crystal, symmetry, system, method, remark, result
pristine Ru(0001), -, "reaction RuCp2 → C10H9Ru* + H* (by C-H scission; RuCp2 = bis(cyclopentadienyl)ruthenium) at a full inhibitor layer of ethanol (bound by EtOH → C2H5O* + ½ H2; 5.7 per nm²), supercell area 1.57 nm², p_gas = 10 Pa", transition-state theory on rev-vdW-DF2//r²SCAN+rVV10, "not checked against measurements; an unconfirmed saddle; the inhibitors move aside, over an unknown barrier; with estimated vibrations", common logarithm of the rate coefficient for the reverse process (per second) at 250 °C 8.0; log10 of the probability of reaction per gas-surface collision at 250 °C -12.0
alpha-quartz SiO2, -, "oxygen vacancy next to magnesium substituting for silicon, charge -2, atom: Si with 3 O at 1.68 to 1.70 Å, 1.4 Å from the defect", HSE06 ΔSCF on r²SCAN geometries, such values missed their lab check; the frozen core may make Si's shifts 10 to 20% too large, Si 2p core-level binding energy shift from the defect-free crystal -3.65 eV
gaseous WHF, -, name: fluorohydridotungsten, ωB97X-D3(BJ), -, "harmonic vibrational wavenumber (mode 1 of 3, in increasing order) 492 cm-1; harmonic vibrational wavenumber (mode 2 of 3, in increasing order) 657 cm-1; harmonic vibrational wavenumber (mode 3 of 3, in increasing order) 1953 cm-1"
interstitial hydrogen in amorphous InGaZnO4 quenched at 3 K/ps, -, "168-atom supercell, sample 1", HSE, "a learned potential made the glass; the activation energy is too high, to judge by measurements; corrected for the glass's own relaxation", "long-range migration barrier from the lowest-energy site, charge state +1 1.48 eV"
OH-terminated m-HfO2(001) (7.6 bridging OH nm⁻²), -, "N atom (in C6H17HfN2O; bonded to 2 C and Hf; one of 2 alike) of the adsorbed product of the step O-Hf(NEtMe)3* + H2O → O-Hf(NEtMe)2(OH)* + HNEtMe (earlier: Hf(NEtMe)4 binds at O-H and loses NEtMe as HNEtMe), coverage = 0.95/nm2", PBEsol ΔSCF on r²SCAN+rVV10 geometries, not checked against measurements; the product may have lower forms, binding-energy offset of the N 1s photoemission line from that of N bonded to one Hf and 2 C in Hf(NMeEt)4 gas -0.53 eV
pristine Cu(111), -, "full inhibitor layer of butanethiol (bound by BuSH → C4H9S* + ½ H2), in-plane cell area 1.48 nm², areal density of 6.1 molecules/nm²", r²SCAN+rVV10, -, largest opening diameter after removal of the most weakly bound molecule 2.2 Å; van der Waals footprint of the molecules as a fraction of the surface area 0.97; maximum pinhole diameter 0.4 Å; average height of each molecule's highest atom above the surface 7.9 Å
reaction Rh(acac)(cod)* → Rh(cod)* + acac* on Rh(111) precovered with 1.3 acac per nm², -, "1.57 nm² cell, acac: acetylacetonate, cod: 1,5-cyclooctadiene", r²SCAN+rVV10//rev-vdW-DF2, the same calculation in rev-vdW-DF2 missed its lab check on clean surfaces' barriers; the slab's lower magnetic state isn't used, forward activation barrier from the adsorbed reactant 0.55 eV; transition-state energy relative to the gas-phase reactant -2.50 eV
4H-SiC, P63mc, "vacancy-mediated antimony diffusion on the silicon sublattice, path: the lowest for long-range travel, charge -2", r²SCAN, a rival form or path lies close; the supercell may bias an open shell's anisotropy; not checked against measurements, "dE_m/dε for in-plane biaxial strain, (001) plane (ε > 0 in tension) 67 meV/%; lower limit over orientations of the slope of hopping barrier versus tensile strain, uniaxial loading along [100] -51 meV/%; upper limit over orientations of the slope of hopping barrier versus tensile strain, uniaxial loading along [100] 182 meV/%"
S in place of one Mo atom 4.0 Å below the stepped Mo(321) surface, -, -, RPBE on rescaled rev-vdW-DF2 geometries, the same calculation in rev-vdW-DF2 missed its lab check on pure metals, S_Mo defect formation energy with chemical potentials from gas-phase H2S minus H2 for S and the elemental solid for Mo 1.84 eV
Si, -, "interstitial oxygen next to a substitutional aluminum impurity, charge +1, C2v symmetry, local vibrational mode: the highest of 3, shared by the defect's O and Al", r²SCAN, -, Δω_harm (¹⁶O → ¹⁸O at the defect O) -23.8 cm-1
Cl_Se in free-standing monolayer 2H-WSe2 under 2% biaxial tensile strain, -, -, HSE, depends on the cell's size; such values missed their lab check, ε(1+/0) − Ev 1.26 eV; Ec − ε(1+/0) 0.53 eV; defect level ε(+1/0) with respect to the vacuum level -4.30 eV
gas-phase reaction [InF]2 → 2 InF, -, -, PBE0-D3(BJ), -, dissociation enthalpy at 298 K 128.9 kJ/mol; entropy change of the reaction at 298 K and 1 bar 136 J/(mol K)
Σ37 (610)[001] symmetric tilt grain boundary in fcc Ag, -, -, GGA-PBEsol, the same calculation in r2SCAN missed its lab check, grain boundary energy per unit area 0.631 J/m²